Relaxed structures from a DFT study of Mg on Si's site at the C core of the basal 90° Shockley partial in SiC (P63mc)

They can include metastable forms and reference structures, such as a clean host or a free molecule. Learned potentials proposed many of the starting structures, and made any amorphous part.

The defect in the dipole's cell (C448MgSi447, net moment 2 μB), relaxed in r2SCAN:
896
Lattice="19.5304 -20.1947 -1.4829 17.7455 20.1947 1.5496 0 0 12.3107" pbc="T T T"
C 7.02 -2.956 -0.085
Si 5.302 -2.255 -0.087
C 19.103 -17.971 -0.031
Si 20.903 -17.347 -0.03
C 20.985 -15.45 -0.007
C 15.69 -15.426 -0.013
Si 17.464 -14.803 -0.006
Si 22.778 -14.824 0
C 17.5 -12.909 0.014
C 22.816 -12.916 0.025
Si 15.738 -12.279 0.015
Si 21.043 -12.285 0.023
Si 26.388 -12.303 0.048
C 10.429 -10.42 0.023
C 15.737 -10.399 0.033
C 21.052 -10.389 0.041
Si 13.965 -9.784 0.033
Si 19.273 -9.76 0.041
C 8.649 -7.957 0.006
Si 10.423 -7.37 0.037
C 31.813 -5.314 0.028
Si 6.94 -4.85 -0.033
Si 28.179 -4.572 0.037
C 33.735 -2.81 -0.006
C 28.168 -2.599 0.002
Si 31.967 -2.149 -0.022
C 26.399 -10.386 0.053
Si 24.619 -9.741 0.051
C 13.943 -7.906 0.051
C 19.25 -7.863 0.06
C 24.615 -7.825 0.065
C 29.973 -7.819 0.053
Si 15.698 -7.262 0.059
Si 21.022 -7.229 0.066
Si 26.399 -7.172 0.067
C 10.417 -5.524 0.059
C 15.646 -5.378 0.083
C 20.967 -5.337 0.087
C 26.383 -5.252 0.081
Si 12.141 -4.829 0.08
Si 17.393 -4.729 0.088
Si 22.737 -4.691 0.095
C 12.082 -2.938 0.123
C 17.276 -2.836 0.112
C 22.619 -2.797 0.125
Si 10.313 -2.432 0.142
Si 15.481 -2.221 0.12
Si 20.791 -2.186 0.118
Si 26.224 -2.073 0.132
C 15.243 -0.335 0.144
C 20.572 -0.303 0.137
Si 18.766 0.323 0.125
Si 13.414 0.279 0.185
Si 24.045 0.37 0.195
C 25.839 -0.219 0.301
C 9.79 -0.589 0.421
C 8.389 -0.628 1.245
C 29.62 -0.194 1.304
C 2.896 -0.319 1.441
Si 4.727 0.282 1.374
Si 31.411 0.386 1.426
C 4.942 2.186 1.438
Si 6.79 2.806 1.427
Si 18.246 -17.334 1.51
C 23.657 -15.465 1.538
C 18.329 -15.442 1.53
Si 14.834 -14.779 1.529
Si 20.112 -14.812 1.535
Si 7.767 -7.356 1.538
C 7.781 -5.498 1.522
C 4.428 -2.897 1.464
C 30.998 -2.757 1.531
Si 7.893 -2.43 1.474
Si 2.708 -2.214 1.462
Si 34.669 -2.185 1.527
Si 29.208 -2.049 1.501
C 34.877 -0.292 1.491
Si 36.681 0.332 1.505
C 31.586 2.274 1.499
Si 33.361 2.88 1.513
Si 28.165 3.019 1.525
C 6.813 4.716 1.511
C 28.178 4.867 1.541
Si 29.948 5.448 1.539
Si 10.43 10.446 1.544
C 15.8 12.31 1.531
C 21.101 12.283 1.536
Si 17.584 12.932 1.529
Si 22.874 12.887 1.537
Si 12.242 12.979 1.529
C 17.645 14.824 1.508
C 22.913 14.765 1.514
Si 14.099 15.487 1.504
Si 19.436 15.451 1.504
C 19.554 17.347 1.475
Si 17.811 17.995 1.474
C 14.858 -12.896 1.55
C 20.152 -12.912 1.557
C 25.486 -12.927 1.583
Si 13.092 -12.276 1.551
Si 18.384 -12.284 1.557
Si 23.711 -12.287 1.571
C 13.089 -10.41 1.567
C 18.389 -10.394 1.576
C 23.724 -10.382 1.585
Si 11.315 -9.814 1.566
Si 16.615 -9.767 1.576
Si 21.942 -9.751 1.584
Si 27.291 -9.739 1.595
C 11.304 -7.952 1.577
C 16.589 -7.877 1.595
C 21.927 -7.847 1.602
C 27.296 -7.812 1.602
Si 13.055 -7.304 1.591
Si 18.353 -7.244 1.601
Si 23.706 -7.206 1.607
Si 29.08 -7.165 1.591
C 13.02 -5.429 1.615
C 18.295 -5.355 1.623
C 23.664 -5.307 1.627
C 29.092 -5.231 1.578
Si 9.55 -4.938 1.601
Si 14.753 -4.756 1.625
Si 20.054 -4.713 1.63
Si 30.924 -4.657 1.564
Si 25.445 -4.642 1.631
C 10.499 2.095 1.634
C 15.934 2.202 1.643
C 21.247 2.229 1.644
C 26.429 2.389 1.638
Si 12.295 2.774 1.639
Si 17.698 2.837 1.636
Si 22.985 2.876 1.644
C 12.237 4.678 1.6
C 17.613 4.726 1.609
C 22.92 4.76 1.61
Si 8.626 5.307 1.558
Si 14.02 5.334 1.602
Si 19.378 5.365 1.606
Si 24.663 5.429 1.596
C 8.638 7.237 1.555
C 13.993 7.242 1.578
C 19.338 7.257 1.583
C 24.642 7.299 1.578
C 29.954 7.317 1.559
Si 12.207 7.874 1.569
Si 17.558 7.879 1.578
Si 22.868 7.892 1.579
Si 28.18 7.917 1.563
C 12.208 9.786 1.552
C 17.55 9.77 1.557
C 22.856 9.764 1.563
Si 15.776 10.409 1.551
Si 21.089 10.396 1.557
Si 26.397 10.375 1.566
C 9.571 -3.111 1.662
C 14.648 -2.861 1.654
C 19.932 -2.82 1.653
C 25.349 -2.743 1.668
Si 12.863 -2.267 1.672
Si 18.124 -2.201 1.652
Si 23.485 -2.155 1.668
C 12.543 -0.384 1.739
C 17.914 -0.316 1.664
C 23.216 -0.278 1.72
Si 16.099 0.309 1.673
Si 21.416 0.339 1.68
Si 10.663 0.2 1.868
Si 26.622 0.544 1.883
Si 7.449 0.236 2.74
Si 28.831 0.548 2.807
C 5.602 -0.362 2.891
C 19.102 -17.969 3.048
Si 20.902 -17.344 3.049
C 7.003 -2.997 3.005
Si 5.326 -2.258 2.98
C 32.236 -0.262 2.979
Si 2.056 0.322 2.974
Si 34.035 0.349 3.025
C 7.676 2.122 2.97
C 2.239 2.215 2.991
C 29.008 2.394 3.043
Si 4.058 2.829 2.978
Si 30.767 2.942 3.045
Si 5.927 5.353 3.039
C 14.976 14.842 3.047
C 20.287 14.801 3.049
Si 22.066 15.414 3.049
Si 16.779 15.466 3.043
C 16.894 17.363 3.018
C 15.689 -15.426 3.065
C 20.983 -15.449 3.072
Si 17.464 -14.803 3.071
Si 22.776 -14.824 3.078
C 17.5 -12.909 3.092
C 22.814 -12.917 3.104
Si 15.737 -12.279 3.092
Si 21.042 -12.285 3.101
Si 26.388 -12.304 3.126
C 10.429 -10.42 3.101
C 15.737 -10.399 3.11
C 21.052 -10.389 3.119
C 26.4 -10.387 3.132
Si 13.964 -9.784 3.11
Si 19.273 -9.76 3.119
Si 24.619 -9.742 3.128
C 8.649 -7.956 3.083
C 13.943 -7.904 3.127
C 19.251 -7.863 3.137
C 24.615 -7.826 3.143
C 29.973 -7.819 3.13
Si 10.423 -7.367 3.116
Si 15.698 -7.262 3.136
Si 21.022 -7.229 3.144
Si 26.399 -7.172 3.145
C 10.416 -5.518 3.14
C 31.813 -5.314 3.106
Si 6.93 -4.866 3.051
Si 28.179 -4.572 3.115
C 33.735 -2.81 3.073
C 28.168 -2.599 3.08
Si 31.967 -2.149 3.056
C 34.205 2.239 3.05
Si 9.535 2.7 3.131
C 9.527 4.634 3.115
C 14.934 4.71 3.146
C 20.274 4.737 3.15
C 25.544 4.831 3.136
C 30.812 4.815 3.073
Si 11.319 5.302 3.129
Si 16.708 5.353 3.143
Si 22.029 5.381 3.145
Si 27.3 5.464 3.091
C 11.311 7.226 3.108
C 16.671 7.252 3.12
C 21.995 7.266 3.122
C 27.294 7.324 3.1
Si 9.531 7.875 3.094
Si 14.885 7.875 3.114
Si 20.219 7.882 3.118
Si 25.519 7.909 3.113
C 9.538 9.797 3.084
C 14.882 9.774 3.094
C 20.207 9.766 3.099
C 25.511 9.769 3.106
Si 13.106 10.421 3.088
Si 18.437 10.403 3.093
Si 23.737 10.382 3.099
C 13.127 12.332 3.071
C 18.457 12.297 3.071
C 23.74 12.255 3.081
Si 14.92 12.946 3.067
Si 20.233 12.915 3.07
C 15.645 -5.377 3.159
C 20.968 -5.337 3.164
C 26.383 -5.252 3.159
Si 12.142 -4.826 3.159
Si 17.393 -4.729 3.165
Si 22.737 -4.691 3.172
C 12.086 -2.94 3.204
C 17.275 -2.835 3.188
C 22.619 -2.797 3.202
Si 10.325 -2.413 3.228
Si 15.479 -2.221 3.194
Si 20.792 -2.186 3.195
Si 26.224 -2.074 3.21
C 15.241 -0.335 3.217
C 20.573 -0.303 3.213
Si 18.767 0.323 3.201
C 13.239 2.17 3.188
C 18.603 2.215 3.179
C 23.865 2.26 3.19
Si 15.015 2.818 3.177
Si 20.355 2.851 3.177
Si 25.569 2.969 3.175
Si 13.409 0.278 3.258
Si 24.045 0.37 3.272
C 25.839 -0.219 3.378
C 9.889 -0.575 3.517
C 8.303 -0.557 4.149
C 29.62 -0.194 4.381
C 4.436 -2.878 4.534
Si 7.888 -2.392 4.517
Si 2.711 -2.214 4.535
C 2.925 -0.318 4.5
Si 4.749 0.295 4.454
Si 31.41 0.386 4.504
C 4.935 2.187 4.516
Si 6.771 2.781 4.515
C 17.993 19.891 4.533
Si 18.245 -17.332 4.588
C 23.657 -15.468 4.615
C 18.328 -15.441 4.608
Si 14.834 -14.779 4.607
Si 20.111 -14.811 4.614
C 14.858 -12.896 4.628
C 20.151 -12.912 4.635
Si 13.092 -12.276 4.629
Si 18.384 -12.284 4.635
Si 23.712 -12.291 4.648
C 13.089 -10.41 4.645
Si 11.315 -9.813 4.643
Si 7.768 -7.357 4.617
C 7.782 -5.501 4.601
Si 30.924 -4.657 4.642
C 30.998 -2.757 4.608
Si 34.668 -2.185 4.606
Si 29.208 -2.049 4.579
C 34.875 -0.291 4.572
Si 36.678 0.334 4.586
C 31.586 2.274 4.577
Si 33.361 2.881 4.591
Si 28.165 3.019 4.603
C 6.817 4.688 4.575
C 28.178 4.867 4.619
Si 8.625 5.294 4.636
Si 29.948 5.448 4.617
C 8.636 7.227 4.632
C 29.954 7.317 4.637
Si 12.204 7.868 4.646
Si 28.18 7.917 4.64
C 12.207 9.782 4.628
C 17.55 9.77 4.635
C 22.856 9.764 4.641
Si 10.43 10.445 4.622
Si 15.776 10.409 4.629
Si 21.088 10.394 4.635
Si 26.397 10.375 4.643
C 15.8 12.31 4.609
C 21.099 12.279 4.614
Si 17.584 12.931 4.607
Si 22.87 12.88 4.616
Si 12.242 12.978 4.607
C 17.643 14.823 4.586
C 22.907 14.753 4.595
Si 14.099 15.487 4.582
Si 19.433 15.45 4.582
C 19.55 17.346 4.556
Si 17.807 17.996 4.554
C 25.488 -12.937 4.656
C 18.389 -10.394 4.653
C 23.725 -10.385 4.663
Si 16.615 -9.767 4.653
Si 21.942 -9.752 4.662
Si 27.292 -9.739 4.673
C 11.305 -7.952 4.654
C 16.59 -7.877 4.671
C 21.928 -7.848 4.68
C 27.297 -7.812 4.68
Si 13.056 -7.304 4.668
Si 18.353 -7.244 4.678
Si 23.706 -7.206 4.685
Si 29.08 -7.165 4.668
C 13.023 -5.43 4.692
C 18.296 -5.356 4.7
C 23.664 -5.307 4.705
C 29.092 -5.231 4.655
Si 9.543 -4.923 4.676
Si 14.755 -4.756 4.702
Si 20.054 -4.713 4.707
Si 25.444 -4.642 4.709
C 9.558 -3.09 4.736
C 14.654 -2.862 4.732
C 19.933 -2.82 4.73
C 25.349 -2.743 4.746
Si 12.872 -2.264 4.75
Si 18.126 -2.202 4.727
Si 23.485 -2.155 4.746
C 17.915 -0.317 4.739
Si 16.102 0.309 4.747
C 10.508 2.087 4.717
C 15.935 2.201 4.72
C 21.246 2.229 4.722
C 26.429 2.389 4.716
Si 12.301 2.772 4.716
Si 17.699 2.837 4.713
Si 22.985 2.876 4.722
C 12.236 4.675 4.678
C 17.613 4.726 4.687
C 22.92 4.76 4.688
Si 14.02 5.334 4.678
Si 19.378 5.365 4.684
Si 24.662 5.429 4.674
C 13.992 7.241 4.655
C 19.339 7.257 4.661
C 24.642 7.299 4.655
Si 17.558 7.88 4.656
Si 22.868 7.892 4.657
C 12.574 -0.38 4.828
C 23.216 -0.278 4.797
Si 21.415 0.339 4.757
Si 10.707 0.19 4.951
Si 26.622 0.544 4.961
Si 7.481 0.22 5.799
Si 28.831 0.548 5.885
C 5.619 -0.357 5.964
Si 2.074 0.322 6.047
C 7.682 2.114 6.045
C 19.104 -17.969 6.125
Si 20.903 -17.344 6.128
C 15.689 -15.426 6.142
C 20.984 -15.45 6.149
Si 17.464 -14.803 6.149
Si 6.935 -4.855 6.123
C 7.014 -2.98 6.071
Si 5.334 -2.253 6.058
Si 31.966 -2.148 6.134
C 32.234 -0.262 6.057
Si 34.032 0.349 6.103
C 2.241 2.214 6.067
C 34.205 2.239 6.128
C 29.007 2.394 6.12
Si 4.055 2.829 6.062
Si 30.767 2.942 6.123
Si 5.929 5.341 6.114
C 13.127 12.331 6.148
C 18.458 12.298 6.149
Si 14.92 12.946 6.144
Si 20.234 12.917 6.148
C 14.976 14.842 6.125
C 20.289 14.805 6.126
Si 22.069 15.419 6.123
Si 16.778 15.466 6.121
C 16.894 17.363 6.098
Si 22.777 -14.826 6.158
C 17.5 -12.909 6.17
C 22.814 -12.918 6.181
Si 15.738 -12.279 6.17
Si 21.042 -12.286 6.178
Si 26.388 -12.305 6.201
C 10.429 -10.421 6.179
C 15.738 -10.399 6.188
C 21.052 -10.389 6.196
C 26.4 -10.388 6.207
Si 13.965 -9.785 6.187
Si 19.273 -9.76 6.196
Si 24.619 -9.742 6.206
C 8.65 -7.956 6.161
C 13.944 -7.907 6.203
C 19.25 -7.863 6.215
C 24.615 -7.826 6.221
C 29.973 -7.82 6.207
Si 10.423 -7.364 6.191
Si 15.699 -7.263 6.213
Si 21.022 -7.229 6.221
Si 26.399 -7.172 6.222
C 10.416 -5.514 6.212
C 15.648 -5.379 6.235
C 20.967 -5.337 6.242
C 26.383 -5.252 6.236
C 31.812 -5.314 6.184
Si 12.143 -4.827 6.234
Si 17.395 -4.729 6.242
Si 22.737 -4.691 6.25
Si 28.179 -4.572 6.192
C 33.734 -2.811 6.15
C 28.168 -2.599 6.157
Si 9.543 2.696 6.21
C 9.528 4.63 6.194
C 14.935 4.711 6.223
C 20.274 4.737 6.227
C 25.544 4.83 6.214
C 30.812 4.815 6.151
Si 11.32 5.301 6.207
Si 16.709 5.354 6.22
Si 22.029 5.38 6.223
Si 27.3 5.463 6.169
C 11.31 7.224 6.187
C 16.671 7.252 6.198
C 21.995 7.266 6.2
C 27.294 7.323 6.177
Si 9.53 7.872 6.172
Si 14.884 7.874 6.191
Si 20.219 7.882 6.196
Si 25.519 7.909 6.19
C 9.538 9.795 6.161
C 14.882 9.774 6.171
C 20.207 9.765 6.177
C 25.511 9.77 6.184
Si 13.105 10.42 6.165
Si 18.438 10.403 6.17
Si 23.738 10.382 6.178
C 23.74 12.254 6.159
C 12.09 -2.941 6.278
C 17.281 -2.836 6.265
C 22.619 -2.797 6.28
Si 10.328 -2.415 6.299
Si 15.488 -2.221 6.27
Si 20.791 -2.186 6.272
Si 26.223 -2.073 6.288
C 15.259 -0.336 6.296
C 20.572 -0.303 6.291
Si 13.438 0.278 6.334
Si 18.765 0.322 6.279
C 13.245 2.17 6.267
C 18.602 2.214 6.257
C 23.865 2.26 6.267
Si 15.019 2.819 6.255
Si 20.355 2.851 6.255
Si 25.568 2.969 6.253
Si 24.044 0.37 6.35
C 25.839 -0.219 6.456
C 9.894 -0.579 6.585
C 8.33 -0.559 7.203
C 29.619 -0.194 7.459
Si 4.766 0.296 7.539
C 4.444 -2.874 7.612
Si 7.898 -2.388 7.591
Si 2.716 -2.214 7.614
C 2.937 -0.318 7.578
C 34.877 -0.291 7.646
Si 31.41 0.386 7.582
C 4.941 2.186 7.595
Si 6.774 2.782 7.597
C 19.556 17.349 7.632
Si 17.811 17.996 7.631
C 18.006 19.892 7.606
Si 18.246 -17.333 7.666
C 23.659 -15.468 7.692
C 18.329 -15.441 7.685
Si 14.834 -14.779 7.685
Si 20.112 -14.812 7.692
C 14.858 -12.896 7.706
C 20.152 -12.912 7.713
C 25.486 -12.929 7.729
Si 13.092 -12.276 7.706
Si 18.384 -12.284 7.713
Si 23.711 -12.288 7.724
C 13.089 -10.41 7.722
C 18.389 -10.394 7.731
C 23.724 -10.382 7.74
Si 11.315 -9.813 7.72
Si 16.615 -9.767 7.731
Si 21.942 -9.752 7.74
C 11.305 -7.952 7.729
C 16.589 -7.877 7.75
Si 7.768 -7.356 7.693
Si 13.058 -7.308 7.743
Si 29.08 -7.165 7.745
C 7.782 -5.498 7.676
C 29.092 -5.231 7.733
Si 30.924 -4.657 7.72
C 30.998 -2.757 7.686
Si 34.669 -2.185 7.683
Si 29.207 -2.049 7.656
Si 36.68 0.334 7.659
C 31.586 2.274 7.655
Si 33.36 2.881 7.669
Si 28.165 3.019 7.681
C 6.82 4.687 7.651
C 28.178 4.867 7.696
Si 8.627 5.294 7.715
Si 29.948 5.448 7.695
C 8.636 7.227 7.71
C 13.992 7.241 7.733
C 19.339 7.257 7.738
C 24.642 7.299 7.733
C 29.954 7.317 7.714
Si 12.204 7.869 7.724
Si 17.558 7.88 7.733
Si 22.868 7.892 7.735
Si 28.18 7.917 7.718
C 12.207 9.782 7.705
C 17.551 9.771 7.713
C 22.856 9.763 7.719
Si 10.43 10.444 7.699
Si 15.777 10.409 7.706
Si 21.089 10.395 7.712
Si 26.398 10.375 7.721
C 15.8 12.311 7.686
C 21.101 12.282 7.691
Si 17.585 12.932 7.684
Si 22.872 12.884 7.692
Si 12.242 12.978 7.684
C 17.645 14.824 7.664
C 22.91 14.762 7.67
Si 14.099 15.487 7.66
Si 19.436 15.452 7.66
Si 27.292 -9.74 7.75
C 21.927 -7.847 7.757
C 27.296 -7.812 7.757
Si 18.353 -7.244 7.757
Si 23.706 -7.206 7.763
C 13.027 -5.436 7.766
C 18.295 -5.356 7.778
C 23.664 -5.307 7.783
Si 9.546 -4.927 7.75
Si 14.759 -4.758 7.778
Si 20.054 -4.713 7.785
Si 25.444 -4.642 7.786
C 9.565 -3.094 7.811
C 14.663 -2.865 7.806
C 19.933 -2.82 7.809
C 25.349 -2.743 7.824
Si 12.885 -2.271 7.82
Si 18.126 -2.202 7.807
Si 23.485 -2.155 7.823
C 17.917 -0.317 7.821
Si 16.105 0.308 7.829
Si 21.415 0.338 7.835
C 10.514 2.081 7.795
C 15.936 2.201 7.799
C 21.246 2.229 7.799
C 26.429 2.389 7.794
Si 12.305 2.773 7.794
Si 17.699 2.837 7.792
Si 22.985 2.876 7.8
C 12.237 4.675 7.756
C 17.613 4.726 7.764
C 22.92 4.76 7.766
Si 14.021 5.334 7.755
Si 19.378 5.364 7.762
Si 24.662 5.429 7.751
C 12.597 -0.385 7.894
C 23.215 -0.278 7.875
Si 10.751 0.179 8.004
Si 26.622 0.544 8.038
Si 7.497 0.25 8.849
Si 28.831 0.548 8.963
C 7.021 -2.977 9.148
Si 5.339 -2.253 9.144
C 5.644 -0.357 9.058
C 32.236 -0.262 9.134
Si 2.067 0.323 9.12
C 7.69 2.124 9.133
C 2.244 2.214 9.144
Si 4.064 2.825 9.15
C 19.104 -17.97 9.202
Si 20.905 -17.347 9.205
C 20.985 -15.451 9.226
C 15.69 -15.426 9.22
Si 17.464 -14.803 9.227
Si 22.779 -14.825 9.235
C 17.5 -12.909 9.248
Si 15.738 -12.279 9.248
C 8.65 -7.955 9.238
Si 6.939 -4.859 9.201
C 33.735 -2.81 9.228
C 28.168 -2.599 9.235
Si 31.967 -2.148 9.211
Si 34.035 0.349 9.18
C 34.205 2.239 9.205
C 29.007 2.394 9.198
Si 30.767 2.942 9.201
C 30.812 4.815 9.228
Si 5.928 5.351 9.191
Si 27.3 5.464 9.246
Si 9.531 7.875 9.249
C 9.538 9.797 9.238
C 14.882 9.774 9.248
Si 13.106 10.421 9.241
Si 18.438 10.404 9.248
C 13.127 12.332 9.225
C 18.459 12.299 9.227
C 23.741 12.255 9.235
Si 14.92 12.947 9.222
Si 20.235 12.918 9.226
C 14.976 14.842 9.202
C 20.292 14.807 9.203
Si 22.073 15.422 9.201
Si 16.779 15.466 9.198
C 16.894 17.363 9.173
C 22.816 -12.917 9.258
Si 21.043 -12.285 9.256
Si 26.388 -12.304 9.278
C 10.429 -10.42 9.256
C 15.737 -10.399 9.266
C 21.052 -10.389 9.274
C 26.399 -10.386 9.285
Si 13.965 -9.784 9.265
Si 19.273 -9.76 9.274
Si 24.619 -9.742 9.283
C 13.943 -7.906 9.282
C 19.25 -7.863 9.293
C 24.615 -7.825 9.298
C 29.973 -7.819 9.285
Si 10.424 -7.367 9.267
Si 15.698 -7.263 9.291
Si 21.022 -7.229 9.299
Si 26.399 -7.172 9.3
C 10.421 -5.518 9.287
C 15.646 -5.378 9.315
C 20.967 -5.337 9.32
C 26.383 -5.252 9.314
C 31.813 -5.314 9.261
Si 12.155 -4.841 9.31
Si 17.394 -4.729 9.321
Si 22.737 -4.691 9.328
Si 28.179 -4.572 9.27
C 17.278 -2.836 9.345
C 13.243 2.17 9.347
C 18.603 2.215 9.335
C 23.865 2.26 9.345
Si 9.547 2.702 9.287
Si 15.018 2.819 9.333
Si 20.355 2.851 9.333
Si 25.568 2.969 9.33
C 9.53 4.633 9.272
C 14.935 4.71 9.3
C 20.274 4.737 9.305
C 25.544 4.83 9.291
Si 11.321 5.303 9.286
Si 16.709 5.354 9.298
Si 22.029 5.38 9.3
C 11.312 7.226 9.265
C 16.671 7.252 9.275
C 21.995 7.266 9.277
C 27.294 7.324 9.255
Si 14.885 7.875 9.268
Si 20.219 7.882 9.274
Si 25.519 7.909 9.268
C 20.207 9.766 9.254
C 25.511 9.77 9.261
Si 23.738 10.382 9.254
C 12.12 -2.962 9.35
C 22.619 -2.797 9.358
Si 10.371 -2.46 9.366
Si 15.484 -2.222 9.351
Si 20.792 -2.186 9.351
Si 26.223 -2.073 9.366
C 15.251 -0.337 9.379
C 20.572 -0.303 9.37
Si 13.427 0.279 9.416
Si 18.767 0.323 9.359
Si 24.044 0.37 9.428
C 25.838 -0.219 9.534
C 9.969 -0.63 9.596
C 8.508 -0.677 10.039
C 29.62 -0.194 10.537
C 2.912 -0.32 10.641
Si 4.751 0.281 10.644
Si 18.246 -17.334 10.743
C 4.436 -2.891 10.681
Si 7.93 -2.417 10.668
Si 2.713 -2.214 10.687
Si 29.208 -2.049 10.734
C 34.878 -0.291 10.723
Si 36.682 0.333 10.737
Si 31.411 0.386 10.659
C 4.952 2.183 10.681
C 31.586 2.274 10.732
Si 6.797 2.804 10.711
Si 33.361 2.881 10.746
C 6.815 4.714 10.718
C 17.645 14.824 10.741
C 22.913 14.76 10.746
Si 14.099 15.487 10.738
Si 19.435 15.451 10.737
C 19.553 17.347 10.706
Si 17.81 17.996 10.706
C 18.001 19.892 10.677
C 23.659 -15.466 10.769
C 18.329 -15.442 10.762
Si 14.834 -14.779 10.762
Si 20.112 -14.813 10.768
C 14.858 -12.896 10.783
C 20.152 -12.912 10.79
C 25.488 -12.929 10.811
Si 13.093 -12.276 10.784
Si 18.384 -12.284 10.79
Si 23.712 -12.288 10.802
C 13.089 -10.41 10.8
C 18.389 -10.394 10.809
C 23.724 -10.382 10.818
Si 11.315 -9.814 10.798
Si 16.615 -9.767 10.809
Si 21.942 -9.752 10.817
Si 27.291 -9.739 10.828
C 11.305 -7.953 10.807
C 16.589 -7.877 10.828
C 21.927 -7.847 10.835
C 27.296 -7.812 10.835
Si 7.768 -7.356 10.772
Si 13.057 -7.308 10.825
Si 18.353 -7.244 10.835
Si 23.706 -7.206 10.84
Si 29.08 -7.165 10.823
C 7.785 -5.498 10.754
C 29.092 -5.231 10.811
Si 9.553 -4.941 10.83
Si 30.924 -4.657 10.797
C 30.998 -2.757 10.764
Si 34.67 -2.185 10.76
Si 28.165 3.019 10.759
C 12.237 4.676 10.834
C 17.613 4.726 10.842
C 22.92 4.76 10.843
C 28.178 4.867 10.774
Si 8.628 5.306 10.795
Si 14.02 5.333 10.833
Si 19.378 5.365 10.839
Si 24.662 5.429 10.829
Si 29.948 5.448 10.772
C 8.638 7.236 10.786
C 13.993 7.242 10.81
C 19.339 7.257 10.816
C 24.642 7.299 10.811
C 29.954 7.317 10.792
Si 12.207 7.874 10.801
Si 17.558 7.88 10.811
Si 22.868 7.892 10.812
Si 28.18 7.917 10.795
C 12.208 9.786 10.782
C 17.55 9.771 10.79
C 22.856 9.764 10.796
Si 10.43 10.446 10.776
Si 15.776 10.409 10.784
Si 21.089 10.395 10.79
Si 26.398 10.375 10.799
C 15.8 12.311 10.764
C 21.101 12.282 10.769
Si 17.585 12.932 10.762
Si 22.873 12.883 10.769
Si 12.242 12.979 10.762
C 13.024 -5.435 10.851
C 18.295 -5.355 10.856
C 23.664 -5.307 10.86
Si 14.756 -4.758 10.859
Si 20.054 -4.713 10.863
Si 25.444 -4.642 10.864
C 9.587 -3.115 10.882
C 14.655 -2.863 10.89
C 19.932 -2.82 10.887
C 25.349 -2.743 10.902
Si 12.873 -2.272 10.905
Si 18.125 -2.202 10.886
Si 23.485 -2.155 10.901
C 17.915 -0.317 10.899
Si 16.102 0.309 10.909
Si 21.416 0.339 10.913
C 10.5 2.085 10.873
C 15.935 2.201 10.878
C 21.247 2.229 10.877
C 26.429 2.389 10.871
Si 12.299 2.773 10.872
Si 17.699 2.837 10.87
Si 22.985 2.876 10.878
C 12.562 -0.385 10.982
C 23.216 -0.278 10.953
Si 10.692 0.192 11.09
Si 26.622 0.544 11.116
Mg 7.471 0.248 11.873
Si 28.832 0.548 12.04
C 5.458 -0.429 12.165
C 32.236 -0.262 12.212
Si 2.07 0.317 12.202
C 2.243 2.211 12.222
C 7.723 2.296 12.227
Si 4.062 2.826 12.222
Si 34.035 0.349 12.257
C 34.206 2.239 12.283
C 29.008 2.394 12.276
Si 30.767 2.942 12.279
C 9.553 4.673 12.349
C 30.812 4.815 12.306
Si 5.931 5.35 12.272
Si 27.3 5.464 12.324
C 11.319 7.239 12.342
C 27.294 7.324 12.333
Si 9.534 7.877 12.327
Si 14.885 7.875 12.346
Si 25.519 7.909 12.345
C 9.538 9.799 12.316
C 14.882 9.774 12.326
C 20.207 9.766 12.332
C 25.511 9.77 12.339
Si 13.105 10.421 12.32
Si 18.438 10.403 12.326
Si 23.738 10.383 12.332
C 13.127 12.333 12.303
C 18.458 12.298 12.304
C 23.741 12.256 12.314
Si 14.92 12.947 12.3
Si 20.234 12.917 12.303
C 14.976 14.842 12.28
C 20.289 14.803 12.28
Si 22.069 15.418 12.274
Si 16.779 15.466 12.276
C 16.895 17.363 12.25
C 13.239 2.17 12.423
C 18.603 2.215 12.413
C 23.865 2.26 12.423
Si 9.523 2.745 12.365
Si 15.015 2.819 12.411
Si 20.355 2.851 12.411
Si 25.569 2.969 12.408
C 14.934 4.71 12.379
C 20.274 4.737 12.383
C 25.544 4.831 12.369
Si 11.327 5.32 12.363
Si 16.708 5.354 12.376
Si 22.029 5.381 12.378
C 16.671 7.252 12.353
C 21.995 7.266 12.355
Si 20.219 7.883 12.352
C 18.001 19.891 13.758
